First-principles data

Crystal, Symmetry, System, Theory, Remark, Result
an O vacancy in a stack of amorphous Al2O3 between TiN(001) electrodes with 5.2 more O per nm², -, "5.9 Å from the electrode's outer plane at interface 2, in the amorphous Al2O3, at a site bonded to 3 Al, 8.6×10¹³ per cm²", hybrid DFT (HSE06), one site in one model, defect charge state in electronic equilibrium with the electrode 2 e; number of electrons transferred from the defect to the electrode (Bader) 0.80; shortest distance between Al atoms across the vacancy 4.30 Å
aqueous-phase reaction in which H2O2 oxidizes the Si-H bond of a Si(GeH3)3-H cluster used to model SiGe, -, "extra explicit H2O: 3, etchant: 1 mol/L, reaction type: multistep oxidation", ωB97M-V/C-PCM//B3LYP-D4, this method missed its lab check, Gibbs energy change ΔG for forming the prereaction complex from the separated reactants at 25 °C 41.9 kJ mol⁻¹; free energy of the adduct intermediate relative to the isolated reactants at 25 °C 111.2 kJ mol⁻¹; ΔG‡ of TS2 measured from the separated reactants at 25 °C (H–O formation with Si–H and O–O scission) 150.1 kJ mol⁻¹; ΔG of the product complex vs. separated reactants (25 °C) -377.9 kJ mol⁻¹
Ir(111) (clean surface), -, "surface Ir atom (bonded to 9 Ir, and to N of the adsorbate; 0.1 Å above the adsorbate-free surface's top heavy atom; one of 2 alike) beside the adsorbed product of the step N2H4 → NH2* + NH2* (N2H4 dissociates at its N-N bond), adsorbed at an areal density of 0.98/nm²", RPBE ΔSCF on r2SCAN+rVV10 geometries, the product may have lower forms, Ir 4f7/2 core-level binding energy relative to E_F (calibrated against one experimental peak) 60.77 eV; iridium 4f7/2 core-electron binding energy shift (ΔCEBE) from the same level in the substrate -0.04 eV
β-Si3N4(0001) surface terminated with 6.0 OH nm⁻² and 6.0 NH nm⁻², -, "reaction O-H* + Ru(tmm)(CO)3 → O-Ru(CO)3(tmm·H)* (Ru(tmm)(CO)3 = tricarbonyl(trimethylenemethane)ruthenium) at a full inhibitor layer of (dimethylamino)trimethylsilane (bound by SiMe3(NMe2) + H* → SiC3H9* + C2H7N; 2.0 per nm²), A = 1.50 nm² per cell", HSE06-D3(BJ)//r2SCAN+rVV10, not checked against measurements; the slab has a lower form, ΔE_rxn (separated reactants → adsorbed products) 1.77 eV
Ti5Si3, No. 193, 0.2 atomic percent excess titanium, PBEsol + transition-state theory with r2SCAN vibrations, the same calculation in r2SCAN missed its lab check on diffusion in compounds; a lower path may exist, Arrhenius activation energy of the basal-plane mass-transport diffusion coefficient of complete formula units (not a tracer coefficient) at 300 °C 4.42 eV; common logarithm of the basal-plane net-transport diffusivity (not the tracer value) of whole formula units in cm²/s at 100 °C -61.4; common logarithm of the basal-plane net-transport diffusivity (not the tracer value) of whole formula units in cm²/s at 300 °C -40.0; common logarithm of the basal-plane net-transport diffusivity (not the tracer value) of whole formula units in cm²/s at 400 °C -34.3
O-atom loss on electron ionization of gaseous VOBr (products: VBr⁺ + O + 2 e⁻), -, -, PBE0-D3(BJ)//ωB97X-D3(BJ), not checked against measurements, reaction threshold energy from thermochemistry at 0 K 13.64 eV
pair of neutral K atoms in vacuum, -, "zero of energy at infinitely separated atoms, lowest electronic state obtained", scalar-relativistic r2SCAN, not checked against measurements, pair potential V(r) at r = 1.8 Å 7.467 eV; pair potential V(r) at r = 2 Å 3.966 eV; pair potential V(r) at r = 2.2 Å 2.175 eV; pair potential V(r) at r = 2.4 Å 1.226 eV; pair potential V(r) at r = 2.6 Å 0.679 eV; pair potential V(r) at r = 2.8 Å 0.325 eV
CH3CH2CH2CH adsorbed on the Ru (10-11) facet, -, -, rev-vdW-DF2, "some starts fell apart, so it may be short-lived", "adsorbate net charge from Bader charge analysis -0.37 e; work-function difference between the surface with and without the adsorbate, one adsorbate per 0.93 nm² -0.57 eV; highest harmonic vibrational frequency of the adsorbate 3005 cm^-1"
bare CoSi2(111) slab whose topmost trilayer is Si–Co–Si, -, "Ge atom (in GeH2; bonded to 2 H, and to Co and Si of the surface) of reacted GeH4 (split into GeH2 (on Co and Si) and 2 × H (on Si)), adsorbed at an areal density of 0.91/nm²", PBEsol ΔSCF on r2SCAN+rVV10 geometries, "its lab check passed, but had no case like this; a 3p hole stands in for the 3d one; other products may be lower", Ge 3d5/2 core-level binding energy relative to E_F (calibrated against one experimental peak) 29.64 eV
α-quartz SiO2, No. 154, "complex of a N-for-O substitution and a Cu interstitial defect, charge -1, spin 1/2, about C1 symmetry, nucleus: O with 2 Si at 1.61 to 1.62 Å, 3.11 Å from the atom with the most spin", hybrid DFT (HSE06), this charge is never the stable one, site-projected net spin of p character (PAW sphere) 0.003 electrons
wurtzite ZnO with Li on 25% of the cation sites and Al on 25% of the cation sites, -, "stress-free, one quasi-random Zn24Li12Al12O48 cell", r2SCAN+rVV10, -, effective coordination number (ECN) of Zn 3.8; average bond length of Zn 1.953 Å; effective coordination number (ECN) of Li 3.8; average bond length of Li 1.940 Å; effective coordination number (ECN) of Al 3.8; average bond length of Al 1.774 Å
β-Ga2O3, C2/m, "N on O's site next to Ti on Ga's site, in its lowest form at each charge", hybrid DFT (HSE06), the pair may not be bound; the supercell may bias an open shell's anisotropy; not checked against measurements, "gradient of formation energy against tensile biaxial strain, (001) plane, charge +1, p-type limit (E_F at VBM) -84 meV/%; ∂E_form/∂ε for [100] uniaxial loading with free lateral relaxation, tensile strain positive, charge +1, Fermi energy at the VBM -28 meV/%"
bare W(110) versus amorphous SiO2 with 4.1 OH per nm², -, "initial uptake of HfI4 after the inhibitor acetylacetone (enol) (100 Pa; a layer with a one-molecule gap in each cell wherever it stays), precursor at 10 Pa", transition-state theory on rev-vdW-DF2//r2SCAN+rVV10 (no better than guessing on published processes), "this method missed its lab check on sticking probabilities; first steps on ideal surfaces, not a film's selectivity; one patch of a glass that a learned potential made; the reference surface relaxed to a lower form; the slab has a lower form; this approach missed its lab check on selectivity; uptake on W(110) may be too high", log10 of the ratio of the uptake rate on W(110) to that on SiO2 at 150 °C 0.0; log10 of the ratio of the uptake rate on W(110) to that on SiO2 at 250 °C 0.0; log10 of the ratio of the uptake rate on W(110) to that on SiO2 at 350 °C 0.2
gas-phase dissociation ZnMe(NHtBu)⁺ → Zn(NHtBu)⁺ + CH3, -, -, ωB97M-V//ωB97X-D3(BJ), not checked against measurements, 0 K dissociation energy 3.03 eV
a-In-Zn-O (cation ratio In:Zn = 1:3), -, "O atom (bonded to 2 In and 2 Zn; 2.19 Å from the defect) at interstitial H (charge +1; as a hydroxyl; nearest metals Zn at 2.4 Å, Zn at 2.4 Å, Zn at 2.4 Å, In at 2.5 Å and In at 2.7 Å)", DFT (r2SCAN), "not checked against measurements; a learned potential made the glass; without the cell's charged background, about 0.2 eV higher per unit of positive charge; with the core hole its sign may differ", initial-state O 1s binding energy relative to the average for oxygen in the defect-free film 0.10 eV; defect-induced initial-state shift in the O 1s binding energy of the same atom 0.11 eV
"hydroxylated monoclinic ZrO2(-111), with 4.5 bridging OH per nm²", -, "reaction [C4H8O]H* + MoO2Cl2 → [C4H8O]MoOCl2(OH)* at a full inhibitor layer of butanal (bound by butanal + H* → C4H9O*; 3.0 per nm²), less one molecule per cell,, 1.33 nm² cell, gas at 10 Pa", transition-state theory on rev-vdW-DF2//r2SCAN+rVV10, not checked against measurements; with estimated vibrations, "log10 of the surface reaction rate constant relative to the adsorbed state, k in s⁻¹, T = 400 °C -2.7"